[r²SCAN] CuAuSi (Fmmm): reflectivity (450 nm) = 58 %, reflectivity (550 nm) = 61 %, reflectivity (633 nm) = 60 %, reflectivity (650 nm) = 61 %
[r²SCAN shifted to the HSE06 gap with spin–orbit coupling] LiPaPN (P4/nmm): real part of the refractive index at 589 nm with the electric field perpendicular to c = 4.35, RI at 589 nm (along c) = 4.47
[r²SCAN] Ce3PdPt2Sn3 (P-62m), 119Sn Mössbauer spectrum: isomeric shift of Sn referred to CaSnO₃ or SnO₂ = 1.85 mm/s, Mössbauer quadrupole splitting of tin = -0.81 mm/s, principal component of the electric field gradient at the tin site = 9.45 ×10²¹ V/m², asymmetry parameter of the electric field gradient at Sn = 0.42
[r²SCAN] SrAuAl (P6̄m2): Fermi-level DOS projected onto Sr 4d orbitals (per eV per Sr atom) = 0.43, Fermi-level DOS projected onto Au 5d orbitals (per eV per Au atom) = 0.092, Fermi-level DOS projected onto Al 3p orbitals (per eV per Al atom) = 0.99
[r²SCAN] Y2Ni4GaSi3 (P-4m2): unscreened Drude plasma energy = 4.68 eV, minimum unscreened plasma energy over polarizations = 3.52 eV, lowest plasmon frequency = 16.98 eV, localised surface plasmon Q factor (−ε1/ε2) for 633 nm light = 0.14, solar absorptance of an opaque sample = 40 %, visible light transmittance of a 10 nm film = 36 %
[r²SCAN] Sr₃Pd₂Au₂Ge₄ (Immm): C44 = 30.5 GPa, C55 = 30.0 GPa, C66 = 23.7 GPa
[r²SCAN] Y₁₃Al₂ (P1̄): ΔEf = -0.03 eV atom⁻¹
[r²SCAN] ZnTi4N2S (P-6m2): spectral width of the indefinite-permittivity range = 0.00 eV, interband ε2 averaged over 800–2500 nm = 42
[r²SCAN] MgAg₄Sb₂ (R3̄m): interband imaginary permittivity ε″ at 0.5 eV = 15, interband imaginary permittivity ε″ at 0.75 eV = 6.8, interband imaginary permittivity ε″ at 1 eV = 9.3, interband imaginary permittivity ε″ at 1.25 eV = 15, interband imaginary permittivity ε″ at 1.5 eV = 22, interband imaginary permittivity ε″ at 2 eV = 28
[r²SCAN] potassium hexafluoroplatinate(V) (KPtF₆) (R3̄): occupation n_3p per K atom = 6.0, DOS-weighted average of E − EF over occupied K 3p states = -10.31 eV, occupation n_5d per Pt atom = 7.0, DOS-weighted average of E − EF over occupied Pt 5d states = -4.37 eV, occupation n_2p per F atom = 5.5, DOS-weighted average of E − EF over occupied F 2p states = -3.20 eV
[r²SCAN] Mg₇Pd₂Ga₂ (C2/m): Re εr at 633 nm wavelength = -16, imaginary dielectric function ε2(633 nm) = 24
[r²SCAN+rVV10] K₃Y₃PaS₈ (R3̄m): occupation n_3p per S atom = 4.8, normalized first moment of the occupied S 3p projected density of states about the VBM = -3.56 eV